Computed values

| formula | symmetry | system | experimental value | functional | result |
|---|---|---|---|---|---|
| SrCuP | P-6m2 | - | - | HSE06 | E_form -0.91 eV atom⁻¹ |
| AuInGeSe2S2 | P-4 | superlattice period 2 + 2 | - | PBEsol | V/N 23.6 Å³/atom |
| TaNi2Al | Fm-3m | - | Debye temperature 299 K (Heusler) | r2SCAN | Poisson's ratio (Hill) 0.360; longitudinal wave speed cL in a polycrystal 5.358 km/s; polycrystalline transverse sound velocity 2.502 km/s; θD from the mean sound velocity 356.1 K |
| Sc4Au2TlCd | P4/mmm | superlattice period 2 + 2 | - | r2SCAN+SOC | E_form -0.65 eV atom⁻¹ |